DFT results

Q: What does transition-state theory on rev-vdW-DF2//r2SCAN+rVV10 give for the reaction O-H* + HfCp(NMe2)3 → O-Hf(C5H5)(NMe2)2* + HNMe2 (HfCp(NMe2)3 = (cyclopentadienyl)tris(dimethylamido)hafnium) at a full inhibitor layer of benzotriazole (bound by benzotriazole + OH* → C6H4N3* + H2O; 2.1 per nm²) on amorphous SiO2 surface with an OH density of 4.1 nm⁻² (1.45 nm² surface unit cell, gas-phase pressure of 10 Pa) (remark: not checked against measurements; from a constrained structure, not a true saddle; one patch of a glass that a learned potential made; the slab has a lower form; the top may be a constrained point on the way into the layer; with estimated vibrations)?
A: The log10(net TOF / s⁻¹) at 150 °C, without competing reactions is 1.0, the log10(net TOF / s⁻¹) at 250 °C, without competing reactions is 0.2 and the log10(net TOF / s⁻¹) at 350 °C, without competing reactions is -0.3.

Q: What does transition-state theory on HSE06-D3(BJ)//r2SCAN+rVV10 give for the reaction O-H* + MoCl5 → O-MoCl4* + HCl at a full inhibitor layer of butyl(dimethylamino)dimethylsilane (bound by SiMe2(nBu)(NMe2) + H* → SiC6H15* + C2H7N; 2.7 per nm²) on amorphous Al2O3 with 7.2 OH per nm² (1.11 nm² cell, gas at 10 Pa) (remark: not checked against measurements; a higher saddle may lie on the way; from a constrained structure, not a true saddle; one patch of a glass that a learned potential made; the slab has a lower form; with estimated vibrations)?
A: The log10(net TOF / s⁻¹) at 250 °C, without competing reactions is -27.1, the log10(net TOF / s⁻¹) at 400 °C, without competing reactions is -21.6 and the log10(net TOF / s⁻¹) at 550 °C, without competing reactions is -18.1.

Q: What does transition-state theory on rev-vdW-DF2//r2SCAN+rVV10 give for the reaction N-H* + MoO2Br2 → N-MoO2Br* + HBr at a full inhibitor layer of acetic acid (bound by AcOH + NH2* → C2H3O2* + NH3; 4.3 per nm²) on amorphous Si3N4 with 4.3 NH2 and 4.3 NH per nm² (1.16 nm² cell, gas at 10 Pa) (remark: not checked against measurements; its edge-sharing tetrahedra may be unusually reactive; one patch of a glass that a learned potential made; the slab has a lower form; with estimated vibrations)?
A: The log10(net TOF / s⁻¹) at 250 °C, without competing reactions is -7.1, the log10(net TOF / s⁻¹) at 400 °C, without competing reactions is -5.6 and the log10(net TOF / s⁻¹) at 550 °C, without competing reactions is -4.7.

Task: estimate the transition-state theory on optB88-vdW//r2SCAN+rVV10 result for the reaction Hf(NMe2)4 → C8H23HfN4* + H* (by C-H scission; Hf(NMe2)4 = tetrakis(dimethylamido)hafnium) at a full inhibitor layer of benzaldehyde (bound by benzaldehyde → C7H5O* + ½ H2; 2.0 per nm²), less one molecule per cell, on bare W(110) (1.48 nm² cell, gas at 10 Pa) (remark: not checked against measurements; with estimated vibrations).
Answer: log10(net TOF / s⁻¹) at 150 °C, without competing reactions 3.6, log10(net TOF / s⁻¹) at 250 °C, without competing reactions 4.0 and log10(net TOF / s⁻¹) at 350 °C, without competing reactions 3.2

Q: What does transition-state theory on optB88-vdW//r2SCAN+rVV10 give for the reaction Ru(tmm)(CO)3 → Ru(tmm)(CO)2* + CO* (Ru(tmm)(CO)3 = tricarbonyl(trimethylenemethane)ruthenium) at a full inhibitor layer of aniline (bound by aniline → C6H6N* + ½ H2; 1.9 per nm²), less one molecule per cell, on clean (0001) facet of Ru (1.57 nm² surface unit cell, gas-phase pressure of 10 Pa) (remark: not checked against measurements; the product can fall back, so it assumes a further step that takes 1 s; with estimated vibrations)?
A: The log10(net TOF / s⁻¹) at 150 °C, without competing reactions is 2.4, the log10(net TOF / s⁻¹) at 250 °C, without competing reactions is 1.9 and the log10(net TOF / s⁻¹) at 350 °C, without competing reactions is 1.6.

Q: What does transition-state theory on rev-vdW-DF2//r2SCAN+rVV10 give for the reaction O-H* + HfCl4 → O-HfCl3* + HCl at a full inhibitor layer of trimethoxy(phenyl)silane (bound by SiPh(OMe)3 + H* → SiC8H11O2* + CH4O; 2.5 per nm²) on amorphous HfO2 with 6.7 OH per nm² (1.19 nm² cell, gas at 10 Pa) (remark: not checked against measurements; an unconfirmed saddle; one patch of a glass that a learned potential made; other bonds change too; with estimated vibrations)?
A: The log10(net TOF / s⁻¹) at 150 °C, without competing reactions is -9.3, the log10(net TOF / s⁻¹) at 250 °C, without competing reactions is -7.9 and the log10(net TOF / s⁻¹) at 350 °C, without competing reactions is -6.9.

Q: What does transition-state theory on optB88-vdW//r2SCAN+rVV10 give for the reaction [C4H7O]* + Mo(cht)(CO)3 → [C4H7O]Mo(cht)(CO)2* + CO (Mo(cht)(CO)3 = tricarbonyl(cycloheptatriene)molybdenum) at a full inhibitor layer of butanal (bound by butanal → C4H7O* + ½ H2; 5.9 per nm²), less one molecule per cell, on clean (110) facet of Mo (1.54 nm² surface unit cell, gas-phase pressure of 10 Pa) (remark: not checked against measurements; a spectator ligand has slipped on or left its metal; an unconfirmed saddle; with estimated vibrations)?
A: The log10(net TOF / s⁻¹) at 150 °C, without competing reactions is -29.5, the log10(net TOF / s⁻¹) at 250 °C, without competing reactions is -24.7 and the log10(net TOF / s⁻¹) at 350 °C, without competing reactions is -21.4.

Q: What does transition-state theory on optB88-vdW//r2SCAN+rVV10 give for the reaction Ru(EtCp)(dmpd) → Ru(dmpd)* + EtCp* (Ru(EtCp)(dmpd) = (2,4-dimethylpentadienyl)(ethylcyclopentadienyl)ruthenium) at a full inhibitor layer of butanal (bound by butanal → C4H7O* + ½ H2; 5.6 per nm²), less one molecule per cell, on pristine TiN(100) (1.78 nm² surface unit cell, gas-phase pressure of 10 Pa) (remark: not checked against measurements; a structure isn't fully relaxed; a surface atom is drawn up, over an unknown barrier; from a constrained structure, not a true saddle; its electronic state is in doubt; the final products' energy is unknown; with estimated vibrations)?
A: The log10(net TOF / s⁻¹) at 150 °C, without competing reactions is -71.2, the log10(net TOF / s⁻¹) at 250 °C, without competing reactions is -57.8 and the log10(net TOF / s⁻¹) at 350 °C, without competing reactions is -48.7.